Crystal; Symmetry; Functional; Minimum energy separation to the next conduction band for states near the CBM [eV]; Effective electron mass mn* in the direction of lowest mass [m0]; Electron effective mass in the heaviest direction [m0]; Energy separation between the CBM and the opposite-spin conduction band edge [eV]; Interband spacing to the next-higher band at the electron band edge [eV]; Smallest energy separation to the next band among states near the valence band maximum [eV]
CeSrN2; R-3m; r²SCAN+rVV10; 0.23; 3.84; 9.13; 0.00; 0.43; 0.01
CaGeSe2; R-3m; r²SCAN+rVV10; 0.53; 0.20; 1.41; 0.00; 0.60; 1.01
AuLaBaS3; Cmcm; r²SCAN+rVV10; 0.12; 0.68; 1.63; 0.00; 0.19; 0.07
AlZnAsS; Pmn21; r²SCAN+rVV10; 0.00; 0.27; 0.50; 0.00; 0.02; 0.34
BaSnS3; Pnma; r²SCAN+rVV10; 0.00; 0.35; 1.89; 0.00; 0.11; 0.00
NaLiNi2I2O12; P2; r²SCAN+U+rVV10; 0.06; 3.56; 4.98; 0.00; 0.24; 0.01
CdLu2Se4; Fd-3m; r²SCAN+rVV10; 1.26; 0.21; 0.21; 0.00; 1.33; 0.00
Tl2TeS4; P21/c; r²SCAN+rVV10; 0.05; 0.63; 5.06; 0.00; 0.39; 0.00